r2SCAN+rVV10 predicts that the band of the O-H stretch of OH bonded to Ru (one mode per cell) at the reacting site after the step O-Ru(C5H5)(CO)2* + H2O → O-Ru(OH)(CO)2* + CpH (earlier: RuCpEt(CO)2 binds at O-H and loses Et as C2H6) on α-cristobalite SiO2(101) with 4.9 single silanols per nm² (1.6 nm² cell) (remark: such values missed their lab check in r2SCAN+rVV10; the product may have lower forms) has a harmonic wavenumber of 3814 cm-1, an anharmonic wavenumber (Morse estimate) of 3625 cm-1 and a harmonic wavenumber with D in place of H of 2778 cm-1.